Formula & Method & Result \\
\hline
Nb in place of one Al atom 2.4 Å below the Al(111) surface & rev-vdW-DF2 & Nb height above the topmost atoms of the clean surface -2.36 angstrom; deviation of the niobium atom from the regular lattice position 0.03 angstrom; closest niobium–aluminum contact distance 2.83 angstrom; Nb Bader charge -0.25 e; greatest distance moved by a host atom 0.12 angstrom \\
CoAl(110) slab with one Nb atom substituted at the Al site 4.1 Å below its Al/Co-terminated surface & rev-vdW-DF2 & Nb height above the topmost atoms of the clean surface -4.08 angstrom; deviation of the niobium atom from the regular lattice position 0.04 angstrom; closest niobium–cobalt contact distance 2.46 angstrom; closest niobium–aluminum contact distance 2.87 angstrom; Nb Bader charge 0.94 e; greatest distance moved by a host atom 0.09 angstrom \\